## Y-Au-In compound Y₂AuIn₈ (P4/mmm)
DFT (r2SCAN) results
states at Fermi level with spin-orbit coupling: 0.37 per eV per atom

## NaTlUCl6 (P-31c)
hybrid DFT (HSE06) results
sizes of the largest moments within atomic spheres (U): 1.88 μB

## strontium cerium chromium oxide (Sr₂CeCrO₆) (P2₁/c)
r²SCAN+U results
effective density of valence states at 300 K: 2.4e+20 per cm³
distance to the next valence band of its spin: 0.00 eV
distance to the valence top of the other spin: 0.71 eV

## barium lanthanum zinc selenide (Ba₂LaZnSe₅) (Cmc2₁)
r²SCAN+rVV10 results
mean Bader basin volume (Ba): 26.8 Å³
mean Bader basin volume (La): 22.1 Å³
mean Bader basin volume (Zn): 14.7 Å³
mean Bader basin volume (Se): 35.5 Å³